First-principles data

Q: What does HSE give for monoclinic Zn3Cd2MgTe6 (Cm)?
A: The cell length a is 14.94 Å, the unit-cell parameter b is 4.476 Å, the unit cell dimension c is 12.67 Å, the volumetric mass density is 5.260 g/cc, the average nearest-neighbor distance ⟨d_NN⟩ is 2.704 Å and the angle between the a and c axes of the conventional cell is 115.5 °.